Simulation summary

crystal; space group; method; average electron effective mass [m0]
Li4CoPoO6; #5; r²SCAN+U; 0.81
Y(OH)Se; P21/m; r2SCAN meta-GGA; 1.10
C13H9ClN4OS; #2; r²SCAN+rVV10; 6.00
CsSnICl2; #11; r²SCAN+rVV10; 0.37